Computed values

Si2N2O (amorphous, surface groups per nm²: 1.7 NH2, 3.4 OH, 3.4 NH), etch step (*NH)2(*O)SiF + H2O(g) → (*NH)2SiF(OH) + *OH (H2O breaking the Si-O back bond), reactant geometry at the Si center: r(Si-F) = 1.59 Å, r(Si-O) = 1.64 Å, r(Si-N) = 1.69, 1.71 Å, the 1.64 Å bond dissociates, in-plane cell area 1.18 nm²
functional: r²SCAN+rVV10
remark: its edge-sharing tetrahedra may be unusually reactive; one patch of a glass that a learned potential made; one site of one small amorphous model; the surface is metastable, as it has a lower form
product Si-O bond length (new bond): 1.62 Å
product O-H bond length (new bond): 0.99 Å

OH-terminated anatase TiO2(001) with 4.7 terminal OH groups per nm², reaction O-H* + SiH2Cl2 → O-SiH2Cl* + HCl (first ligand exchange), 1.28 nm² supercell
functional: r²SCAN+rVV10
remark: other bonds change too
bond distance of the new Si-O bond in the product state: 1.66 Å

(101) surface of α-cristobalite SiO2 with 4.9 Q³ silanols per nm², reaction O-H* + Si(OMe)4 + MeNH2 → O-Si(OMe)3* + MeOH + MeNH2 (first ligand exchange), cell area 1.63 nm²
functional: r²SCAN+rVV10
final-state Si–O bond length (new bond): 1.61 Å